| compound | space group | method | transverse speed of sound in a polycrystal [km/s] | elastic Debye temperature [K] |
|---|---|---|---|---|
| Sr2MgCd3Sb2Bi2 | Cm | PET-OMat-S (machine-learned potential) | 1.560 | 163.0 |
| Y6Rh2Al5InGe4 | Amm2 | PET-OMAD-S (machine-learned potential) | 3.197 | 391.1 |
| ordered Zn0.5Cd0.5GeO3 | R3, rhombohedral | SevenNet-l3i5+D3(BJ) (machine-learned potential) | 3.579 | 547.5 |
| HfMg3N6Zr2 | C2/m, monoclinic | PET-OMat-S (machine-learned potential) | 4.438 | 646.8 |
| GaInN4SnZn | Pm, monoclinic | GAM | 3.333 | 453.1 |
| ordered UMo0.5W0.5B4 | Amm2, orthorhombic | PET-OMat-S (machine-learned potential) | 4.130 | 620.5 |
| MnCr3Co4Ge4 | C2/m | PET-OMat-S (machine-learned potential) | 2.872 | 415.4 |
| La4Pd3PtSi4 | C2, monoclinic | MACE-MPA-0 (machine-learned potential) | 1.860 | 220.2 |
| Co2ScSn | P4/mmm, tetragonal | DFT (PBEsol) | 2.858 | 390.6 |
| Ba2SrMg3O6 | C2 | DFT (PBEsol) | 2.959 | 389.2 |
| Ag3AuZn8Zr4 | Imm2, orthorhombic | PET-OMAD-S (machine-learned potential) | 2.252 | 295.1 |
| Na4S2Se6SnTiZn2 | Cm, monoclinic | MACE-MPA-0+D3(BJ) (machine-learned potential) | 1.611 | 186.8 |
| ordered Ba1.5Sr1.5LaIn4 | I4/mmm, tetragonal | DFT (PBEsol) | 1.757 | 181.4 |
| AgCu4Pt | C2/m, monoclinic | PET-OMAD-S (machine-learned potential) | 1.971 | 282.1 |
| Co3CuMgY | R3m, rhombohedral | SevenNet-l3i5 (machine-learned potential) | 2.530 | 345.5 |
| Bi3SbTi4 | R3, rhombohedral | PET-MAD-S 1.6 (machine-learned potential) | 2.087 | 250.6 |
| Hf8TeSeS2 | Imm2 | PET-OMat-S (machine-learned potential) | 2.452 | 294.6 |
| SnPbHgO2Cl2 | Cm | DFT (PBEsol) | 1.411 | 169.5 |
| C4Cr4Mo2NbZr | I4mm, tetragonal | PET-OMat-S (machine-learned potential) | 4.230 | 618.1 |
| HfO8SiSn2 | Immm, orthorhombic | r2SCAN meta-GGA | 3.817 | 568.5 |
| Al3Co3Li3Nb2Ta | Imm2, orthorhombic | PET-OMat-S+D3(BJ) (machine-learned potential) | 3.795 | 536.3 |
| ordered Ga2AlP0.5Sb0.5Bi2 | P1, triclinic | PET-OMat-S (machine-learned potential) | 1.979 | 209.3 |
| Au3Ni2PdZn6 | I4mm, tetragonal | SevenNet-0 (machine-learned potential) | 1.069 | 148.6 |
| ordered Na2Cd0.5Hg0.5SnSe4 | P-42m, tetragonal | PET-OMAD-S (machine-learned potential) | 1.426 | 163.8 |
| GaHf2SiZr2 | C2, monoclinic | r2SCAN meta-GGA | 3.008 | 368.8 |
| Sc6Co3AsP2 | C2 | r2SCAN meta-GGA | 3.577 | 463.4 |
| ordered AgAl0.5Ga0.5S0.5Te1.5 | P1, triclinic | PET-OMAD-S (machine-learned potential) | 1.794 | 198.9 |
| MgNiPd3Ag4 | Imm2 | SevenNet-l3i5 (machine-learned potential) | 1.878 | 248.5 |
| ordered Ba0.25Sr0.75Se0.75Te0.25 | Pmmm, orthorhombic | MACE-MPA-0 (machine-learned potential) | 2.267 | 229.9 |
| ordered Rh5Si0.5Ge2.5 | Pm, monoclinic | MACE-MPA-0 (machine-learned potential) | 2.602 | 358.6 |
| Co3Rh | P63/mmc, hexagonal | r2SCAN meta-GGA | 2.964 | 436.7 |
| wurtz-stannite Ag2S4SiZn | - | DFT (PBEsol) | 2.225 | 274.1 |